Relaxed structures from a DFT study of Sb on As's site at the Ga core of the 90° Shockley partial in GaAs (F-43m)

They can include metastable forms and reference structures, such as a clean host or a free molecule. Learned potentials proposed many of the starting structures, and made any amorphous part.

The defect in the dipole's cell (As287Ga288Sb, charge +3, net moment 1 μB), relaxed in r2SCAN:
576
Lattice="19.6274 -19.6999 0.0151 21.968 19.6999 -0.0305 0 0 16.0337" pbc="T T T"
Ga 18.003 -12.71 0.006
Ga 24.915 -12.694 0.004
As 10.981 -10.276 0.013
As 17.967 -10.249 0.009
As 24.883 -10.249 0.006
Ga 20.286 -9.435 0.008
Ga 27.18 -9.433 0.004
As 20.316 -6.975 0.014
As 27.197 -6.988 0.01
Ga 22.635 -6.157 0.011
Ga 29.5 -6.193 0.026
Ga 15.683 -6.139 0.016
As 15.787 -3.67 0.031
As 22.752 -3.696 0.011
As 29.557 -3.738 0.017
Ga 18.161 -2.869 0.024
Ga 25.074 -2.865 0.002
As 18.492 -0.42 0.035
Ga 20.833 0.424 0.008
As 35.455 2.822 -0.003
As 21.142 2.869 0.008
As 14.388 3.021 -0.004
Ga 23.479 3.704 0.001
Ga 16.675 3.776 0.009
As 30.605 6.089 0.026
As 16.721 6.204 0.014
As 23.584 6.156 0.001
Ga 32.943 6.936 -0.008
Ga 19.019 7.003 0.003
Ga 25.916 6.962 0.001
As 12.135 9.44 -0.007
As 19.026 9.445 0.005
As 25.945 9.422 -0.006
Ga 14.435 10.228 0.031
Ga 28.271 10.231 0.003
Ga 21.324 10.264 -0.007
As 21.276 12.717 -0.015
As 28.239 12.698 -0.019
Ga 16.691 13.474 -0.009
Ga 23.577 13.531 -0.024
Ga 30.592 3.606 0.083
As 14.404 12.661 0.072
Ga 31.87 -3.011 0.217
Ga 13.896 0.651 0.261
As 32.434 -0.624 0.721
Ga 11.617 0.721 1.177
As 34.729 -0.616 1.733
As 12.167 -3.561 1.915
Ga 24.318 0.423 1.941
As 11.014 3.015 1.861
Ga 13.247 3.903 1.933
As 16.995 -16.818 2
Ga 19.297 -15.985 2.002
As 19.177 -13.534 2.005
As 26.063 -13.533 1.998
Ga 14.473 -12.753 2.011
Ga 21.479 -12.714 2.004
As 14.464 -10.269 2.008
As 21.44 -10.261 2.008
As 28.31 -10.257 2.005
Ga 30.615 -9.492 2.01
Ga 9.813 -9.433 2.018
Ga 16.796 -9.438 2.015
Ga 23.741 -9.438 2.009
As 30.603 -7.07 2.014
As 16.829 -6.965 2.026
As 23.765 -6.986 2.012
As 9.813 -6.945 2.003
Ga 19.168 -6.157 2.021
Ga 26.068 -6.173 2.009
Ga 12.151 -6.067 1.961
As 4.978 -3.724 1.998
As 19.289 -3.693 2.03
As 26.158 -3.718 2.006
Ga 35.105 -3.034 2.006
Ga 7.288 -2.898 2.003
Ga 21.632 -2.863 2.013
Ga 28.463 -2.933 2.018
Ga 14.617 -2.841 2.03
As 28.785 -0.479 1.952
As 6.901 -0.441 2.027
As 21.954 -0.415 2
Ga 4.558 0.414 1.998
Ga 39.29 0.431 1.952
As 4.259 2.867 1.984
As 17.718 2.884 2.022
As 24.636 2.866 1.994
Ga 34.162 3.563 2.003
Ga 6.524 3.724 1.963
Ga 20.035 3.706 2.015
Ga 27.012 3.658 1.999
As 27.087 6.124 2
As 34.105 6.062 1.989
As 20.131 6.158 2.009
As 13.29 6.3 2.006
Ga 29.437 6.918 2.036
Ga 8.709 7.015 1.968
Ga 15.601 7.027 2.013
Ga 22.442 6.981 2.005
As 22.467 9.436 2
As 29.457 9.403 2.008
As 15.592 9.451 2.031
Ga 24.78 10.246 1.995
Ga 17.885 10.26 2.01
As 17.836 12.702 2.007
As 24.739 12.705 1.984
Ga 20.122 13.53 1.992
Ga 27.052 13.515 1.983
As 20.009 15.982 1.976
Ga 22.288 16.815 1.967
As 21.989 19.274 1.954
Ga 32.889 -6.292 2.12
As 15.119 -0.399 2.095
Ga 17.466 0.433 2.068
As 31.713 2.764 2.136
As 32.851 -3.864 2.242
Ga 31.032 0.392 2.452
Sb 10.752 -0.313 3.581
Ga 10.91 -2.918 3.948
As 38.091 -0.428 3.897
Ga 27.638 0.4 3.906
Ga 35.701 0.414 3.869
Ga 8.084 0.492 3.945
Ga 9.919 3.794 3.909
As 20.456 -16.826 4.004
Ga 22.742 -15.994 4.002
As 15.681 -13.545 4.009
As 22.627 -13.547 4.007
Ga 18.002 -12.719 4.008
Ga 24.914 -12.724 4.002
As 10.978 -10.285 4.02
As 17.969 -10.259 4.013
As 24.869 -10.281 4.01
Ga 27.158 -9.471 4.007
Ga 13.297 -9.409 4.004
Ga 20.287 -9.443 4.012
As 20.32 -6.985 4.017
As 27.154 -7.041 4.013
As 13.31 -6.913 3.988
Ga 29.463 -6.328 4.018
Ga 8.599 -6.158 4.01
Ga 22.635 -6.16 4.014
Ga 15.666 -6.127 4.029
As 29.454 -3.917 4.006
As 36.239 -3.761 4.029
As 8.545 -3.69 3.999
As 15.76 -3.65 4.048
As 22.749 -3.704 4.013
Ga 3.78 -2.901 4.002
Ga 18.149 -2.855 4.032
Ga 25.065 -2.879 4.006
As 3.456 -0.443 3.988
As 25.335 -0.427 3.982
Ga 1.135 0.421 3.98
Ga 20.86 0.424 4.034
As 28.149 2.82 4.027
As 7.677 2.914 3.968
As 21.153 2.87 4.015
As 35.427 2.854 3.989
As 14.306 3.042 3.982
Ga 23.49 3.695 4.003
Ga 37.764 3.697 3.968
Ga 16.649 3.763 4.02
As 9.872 6.223 3.965
As 16.704 6.199 4.025
As 23.59 6.152 4.004
Ga 32.942 6.923 4.003
Ga 12.15 7.049 4.013
Ga 19.012 6.991 4.014
Ga 25.92 6.959 4.002
As 19.022 9.435 4.012
As 25.948 9.422 3.998
As 12.133 9.467 4.018
Ga 14.446 10.214 4.045
Ga 28.274 10.233 4.004
Ga 21.32 10.257 4.006
As 21.273 12.71 3.997
As 28.246 12.703 3.987
Ga 16.692 13.492 4.019
Ga 23.572 13.523 3.99
As 23.453 15.978 3.975
Ga 18.855 16.821 3.973
As 18.491 -0.407 4.097
Ga 14.315 0.645 4.103
Ga 30.573 3.599 4.131
As 30.597 6.082 4.07
As 14.423 12.638 4.083
Ga 31.663 -3.041 4.246
As 31.147 -0.639 4.773
As 28.843 -0.626 5.765
As 34.782 -0.48 5.917
As 6.95 -0.417 5.941
Ga 39.255 0.422 5.914
Ga 11.016 0.706 5.927
As 21.984 19.281 5.941
As 16.973 -16.823 6.006
Ga 19.284 -15.994 6.005
As 19.166 -13.54 6.014
As 26.07 -13.528 6.002
Ga 14.51 -12.71 6.014
Ga 21.471 -12.723 6.011
As 21.431 -10.269 6.018
As 28.314 -10.252 6.007
As 14.481 -10.24 6.005
Ga 30.612 -9.465 6.039
Ga 9.811 -9.439 6.028
Ga 16.811 -9.429 6.016
Ga 23.732 -9.449 6.012
As 9.807 -6.95 6.018
As 16.843 -6.965 6.018
As 23.751 -7 6.019
As 30.602 -7.041 6.045
Ga 19.178 -6.157 6.02
Ga 26.054 -6.202 6.018
Ga 12.146 -6.091 6.005
As 26.118 -3.758 6.018
As 4.991 -3.719 6.005
As 19.299 -3.698 6.022
As 12.165 -3.59 5.981
Ga 28.418 -3.028 5.991
Ga 7.3 -2.882 5.997
Ga 21.641 -2.869 6.019
Ga 35.079 -2.941 6.016
Ga 14.579 -2.802 6.041
As 21.964 -0.421 6.03
Ga 4.598 0.415 5.956
Ga 24.293 0.434 6.006
As 4.276 2.867 5.979
As 17.702 2.889 6.032
As 24.618 2.875 6.015
As 11.016 3.088 5.99
Ga 6.537 3.73 5.981
Ga 20.033 3.7 6.018
Ga 26.978 3.686 6.005
Ga 34.243 3.682 6.032
As 27.075 6.144 6.014
As 34.159 6.142 6.006
As 20.131 6.157 6.019
As 13.289 6.26 6.019
Ga 29.42 6.946 6.048
Ga 8.717 7.016 5.971
Ga 15.596 7.016 6.04
Ga 22.445 6.976 6.01
As 22.47 9.434 6.009
As 29.449 9.42 6.018
Ga 17.887 10.245 6.018
Ga 24.785 10.244 6.004
As 17.845 12.684 6.012
As 24.746 12.706 5.994
Ga 20.123 13.536 6
Ga 27.06 13.518 5.992
As 20.009 15.991 5.983
Ga 22.291 16.822 5.978
Ga 32.899 -6.28 6.098
Ga 17.316 0.451 6.089
As 31.914 2.819 6.149
Ga 13.319 3.847 6.052
As 15.59 9.443 6.05
As 32.866 -3.85 6.174
As 14.839 -0.325 6.243
Ga 32.554 0.44 6.455
Ga 10.838 -2.874 7.947
As 10.227 -0.444 7.87
As 25.494 -0.425 7.945
As 38.234 -0.436 7.95
Ga 27.892 0.413 7.9
Ga 35.935 0.39 7.873
As 20.459 -16.825 8.004
Ga 22.748 -15.997 7.998
As 15.684 -13.533 8.021
As 22.636 -13.543 8.009
Ga 18.003 -12.71 8.021
Ga 24.918 -12.695 7.999
As 10.98 -10.276 8.035
As 17.967 -10.249 8.024
As 24.885 -10.25 8.012
Ga 13.308 -9.43 8.014
Ga 20.286 -9.435 8.022
Ga 27.181 -9.43 8.01
As 20.316 -6.975 8.028
As 27.197 -6.986 8.022
As 13.337 -6.95 7.993
Ga 8.591 -6.161 8.024
Ga 22.635 -6.157 8.024
Ga 29.5 -6.193 8.042
Ga 15.683 -6.14 8.019
As 36.23 -3.786 8.004
As 8.508 -3.694 8.018
As 15.787 -3.671 8.009
As 22.752 -3.696 8.026
As 29.557 -3.739 8.034
Ga 3.811 -2.879 8.014
Ga 18.161 -2.871 8.022
Ga 25.074 -2.865 8.016
As 3.53 -0.416 7.996
As 18.49 -0.421 8.04
Ga 1.155 0.421 7.981
Ga 20.833 0.427 8.012
Ga 7.924 0.451 7.994
As 28.187 2.848 7.985
As 35.455 2.823 8.014
As 7.662 2.905 7.984
As 21.143 2.871 8.026
Ga 23.48 3.705 8.018
Ga 37.765 3.71 7.994
Ga 9.882 3.849 8.013
Ga 16.683 3.785 8.049
As 30.604 6.089 8.046
As 16.729 6.213 8.041
As 23.585 6.159 8.02
As 9.852 6.261 7.988
Ga 32.942 6.936 8.013
Ga 12.152 7.033 8.025
Ga 19.026 7.009 8.027
Ga 25.917 6.964 8.019
As 25.947 9.426 8.013
As 12.138 9.45 8.02
As 19.032 9.451 8.026
Ga 28.273 10.236 8.022
Ga 21.33 10.27 8.013
As 21.284 12.724 8.005
As 28.243 12.704 8.003
Ga 16.693 13.477 8.01
Ga 23.586 13.54 7.999
As 23.477 15.998 7.983
Ga 18.853 16.802 7.99
As 14.399 3.035 8.056
Ga 30.591 3.606 8.101
Ga 14.439 10.233 8.056
As 14.406 12.665 8.093
Ga 31.869 -3.011 8.234
Ga 13.878 0.675 8.371
As 32.431 -0.624 8.739
Ga 11.66 0.668 9.464
As 34.726 -0.614 9.75
As 12.236 -3.592 9.91
As 16.999 -16.815 10.013
Ga 19.301 -15.983 10.011
As 19.178 -13.532 10.018
As 26.056 -13.503 10.003
Ga 14.474 -12.751 10.027
Ga 21.48 -12.713 10.013
As 14.465 -10.267 10.024
As 21.439 -10.259 10.021
As 28.305 -10.231 10.018
Ga 30.614 -9.482 10.033
Ga 9.816 -9.421 10.041
Ga 16.796 -9.433 10.029
Ga 23.741 -9.439 10.02
As 30.603 -7.062 10.034
As 16.827 -6.959 10.037
As 23.764 -6.987 10.026
As 9.825 -6.926 10.025
Ga 19.167 -6.153 10.033
Ga 26.066 -6.171 10.022
Ga 12.171 -6.084 9.978
As 5.021 -3.689 10.025
As 19.283 -3.69 10.039
As 26.155 -3.717 10.021
Ga 35.104 -3.031 10.023
Ga 21.628 -2.862 10.025
Ga 28.461 -2.932 10.034
Ga 14.671 -2.822 10.019
As 28.782 -0.478 9.968
As 21.952 -0.414 10.009
Ga 4.635 0.428 10.024
Ga 24.316 0.424 9.954
Ga 39.297 0.434 9.96
As 4.253 2.872 9.997
As 17.732 2.88 10.048
As 24.638 2.867 10.01
As 10.998 2.984 9.963
Ga 34.163 3.564 10.02
Ga 20.04 3.709 10.038
Ga 27.014 3.661 10.016
Ga 6.498 3.761 9.962
Ga 13.241 3.876 10.018
As 27.09 6.129 10.017
As 34.107 6.062 10.007
As 20.138 6.16 10.031
As 13.287 6.281 10.04
Ga 8.699 7.048 9.983
Ga 15.596 7.017 10.044
Ga 22.447 6.988 10.025
As 22.476 9.445 10.019
As 29.462 9.413 10.026
Ga 17.883 10.257 10.031
Ga 24.791 10.262 10.015
As 17.837 12.7 10.025
As 24.76 12.724 10.005
Ga 20.122 13.531 10.01
Ga 27.076 13.546 10.008
As 20.011 15.983 9.993
Ga 22.29 16.818 9.983
As 21.999 19.278 9.952
Ga 32.889 -6.288 10.139
Ga 7.338 -2.836 10.05
As 7.032 -0.367 10.112
As 15.182 -0.403 10.125
Ga 17.485 0.431 10.084
Ga 29.439 6.925 10.055
As 15.591 9.444 10.053
As 31.714 2.764 10.153
As 32.851 -3.861 10.26
Ga 31.03 0.393 10.47
As 11.701 -0.375 11.726
As 38.092 -0.427 11.905
Ga 27.634 0.401 11.923
Ga 35.702 0.415 11.882
As 20.45 -16.823 12.017
Ga 22.732 -15.984 12.015
As 15.683 -13.542 12.025
As 22.621 -13.539 12.021
Ga 18.003 -12.715 12.023
Ga 24.907 -12.715 12.019
As 10.983 -10.281 12.037
As 17.968 -10.253 12.029
As 24.865 -10.273 12.026
Ga 27.151 -9.457 12.023
Ga 13.303 -9.407 12.024
Ga 20.288 -9.44 12.028
As 20.316 -6.98 12.033
As 27.15 -7.031 12.03
As 13.32 -6.914 12.012
Ga 29.46 -6.323 12.036
Ga 22.633 -6.16 12.03
Ga 8.663 -6.053 12.031
Ga 15.673 -6.119 12.046
As 29.452 -3.912 12.023
As 36.238 -3.761 12.045
As 22.742 -3.702 12.029
As 8.678 -3.538 12.022
Ga 3.784 -2.893 12.014
Ga 18.152 -2.852 12.049
Ga 25.061 -2.879 12.023
Ga 11.134 -2.793 11.952
As 3.455 -0.435 11.979
As 25.33 -0.426 11.998
Ga 1.13 0.425 11.98
As 28.15 2.82 12.043
As 14.298 2.896 11.996
As 21.164 2.871 12.033
As 35.43 2.855 12.005
As 7.612 3.016 11.992
Ga 16.604 3.708 12.04
Ga 23.498 3.701 12.02
Ga 37.767 3.7 11.983
Ga 9.88 3.861 11.963
As 16.692 6.156 12.043
As 23.601 6.161 12.022
As 9.853 6.275 11.977
Ga 32.944 6.925 12.02
Ga 18.996 6.974 12.032
Ga 25.932 6.977 12.019
Ga 12.146 7.054 12.038
As 19.017 9.422 12.029
As 25.969 9.446 12.015
As 12.132 9.471 12.038
Ga 21.316 10.253 12.023
Ga 28.3 10.275 12.021
As 21.273 12.707 12.013
As 28.299 12.762 12.006
Ga 16.691 13.492 12.036
Ga 23.574 13.526 12.005
As 23.457 15.981 11.989
Ga 18.853 16.822 11.987
As 15.768 -3.647 12.065
As 18.512 -0.408 12.113
Ga 14.038 0.438 12.113
Ga 20.868 0.423 12.052
Ga 30.574 3.6 12.148
As 30.599 6.084 12.086
Ga 14.445 10.215 12.064
As 14.423 12.639 12.101
Ga 8.015 0.624 12.165
Ga 31.662 -3.038 12.263
As 31.145 -0.637 12.791
Ga 10.382 0.652 13.46
As 28.841 -0.624 13.782
As 34.784 -0.479 13.932
Ga 39.249 0.422 13.923
As 10.95 2.98 13.947
As 21.974 19.28 13.942
As 16.972 -16.823 14.022
Ga 19.281 -15.991 14.023
As 19.165 -13.537 14.031
As 26.053 -13.503 14.033
Ga 14.512 -12.708 14.032
Ga 21.47 -12.719 14.031
As 21.43 -10.266 14.036
As 14.483 -10.238 14.027
As 28.306 -10.232 14.025
Ga 9.816 -9.425 14.039
Ga 16.812 -9.423 14.036
Ga 23.732 -9.449 14.034
As 16.841 -6.959 14.041
As 23.749 -6.999 14.038
As 9.823 -6.931 14.034
Ga 19.177 -6.153 14.041
Ga 26.052 -6.202 14.039
Ga 12.162 -6.078 14.031
As 26.116 -3.757 14.036
As 4.996 -3.715 14.012
As 19.294 -3.694 14.047
As 12.213 -3.579 14.032
Ga 28.416 -3.027 14.009
Ga 7.307 -2.864 13.999
Ga 21.637 -2.868 14.04
Ga 35.08 -2.94 14.032
As 6.806 -0.426 14.012
Ga 4.495 0.432 13.989
Ga 24.292 0.434 14.026
As 4.244 2.883 14.003
As 17.71 2.873 14.043
As 24.621 2.876 14.033
Ga 20.032 3.696 14.032
Ga 26.98 3.689 14.021
Ga 34.245 3.682 14.048
Ga 6.5 3.762 14.029
Ga 13.26 3.756 14.002
As 27.079 6.148 14.03
As 34.162 6.142 14.021
As 13.265 6.193 14.023
As 20.132 6.152 14.033
Ga 8.701 7.042 13.988
Ga 15.569 6.984 14.045
Ga 22.445 6.976 14.025
As 22.472 9.433 14.023
As 29.456 9.429 14.033
Ga 17.876 10.232 14.032
Ga 24.788 10.247 14.018
As 17.839 12.674 14.027
As 24.75 12.708 14.007
Ga 20.117 13.53 14.013
Ga 27.065 13.523 14.002
As 20.003 15.986 13.996
Ga 22.282 16.82 13.988
Ga 30.608 -9.459 14.054
As 30.601 -7.036 14.061
Ga 32.898 -6.277 14.113
Ga 14.622 -2.791 14.087
As 21.964 -0.42 14.054
Ga 17.326 0.434 14.105
Ga 29.424 6.953 14.062
As 15.579 9.419 14.063
As 32.866 -3.848 14.19
As 14.925 -0.336 14.237
As 31.916 2.819 14.165
Ga 32.556 0.44 14.471
As 10.137 -0.415 15.665
Ga 10.807 -2.817 15.941
Ga 27.892 0.413 15.918
Ga 35.937 0.389 15.89
Ga 9.856 3.841 15.943
As 20.447 -16.825 16.026
Ga 22.735 -15.991 16.03
As 15.685 -13.535 16.039
As 22.631 -13.539 16.033
Ga 13.307 -9.426 16.035
As 13.336 -6.943 16.022
Ga 8.588 -6.166 16.036
As 36.229 -3.788 16.019
As 8.499 -3.702 16.019
Ga 3.792 -2.892 16.018
As 3.453 -0.433 16.018
As 25.494 -0.425 15.965
As 38.237 -0.436 15.966
Ga 1.105 0.418 16.001
Ga 7.867 0.415 16.02
As 28.187 2.848 16.001
As 7.643 2.882 16
Ga 37.765 3.709 16.012
As 9.84 6.254 15.984
Ga 12.143 7.02 16.015
As 23.46 15.988 15.994
Ga 18.852 16.801 16.005
